Q: What does a mean-field microkinetic model on RPBE//rev-vdW-DF2 (worse than guessing on published processes) give for thermal ALD of Mo on Mo(110) from MoH2Cp2, then H2O2 (doses: 10 Pa for 2 s then 100 Pa for 10 s, with 5 s purges) (remark: this model missed its lab check; the model has no sink for the precursor's carbon, so any that stays limits growth; saturation is unsure, as dense layers rebuild the surface; self-limited growth)?
A: The net growth per cycle (GPC) of Mo at 300 °C is 1.3 atoms/nm² and the net growth per cycle (GPC) of Mo at 400 °C is 1.3 atoms/nm².